{"compound": "La₇YAl₈O₂₄", "space_group": "Pm-3m", "method": "hybrid DFT (HSE06)", "mean atomic volume [Å^3/atom]": 10.7}
{"compound": "CeCu₆Si₂", "space_group": "P4/mmm", "method": "DFT (r2SCAN)", "mean atomic volume [Å^3/atom]": 14.2}
{"compound": "Zr6ON2", "space_group": "Pnnm", "method": "r2SCAN+rVV10", "mean atomic volume [Å^3/atom]": 16.0}
{"compound": "ordered Zr₀.₈₇₅Ti₀.₁₂₅Pd₂Ga", "space_group": "Fm-3m", "method": "DFT (r2SCAN)", "mean atomic volume [Å^3/atom]": 16.3}